DFT results

| formula | space group | method | average volume per atom [Å³/atom] |
|---|---|---|---|
| Zr₂CTe | P6₃/mmc | r2SCAN | 18 |